Simulation summary

Ca2Ir2S5O (space group Amm2) by GGA-PBE (remark: doubtful: the cell and its end members may not have kept one structure) → formation energy referenced to the Cmcm phases of CaIrO3 and CaIrS3 12.04 meV atom⁻¹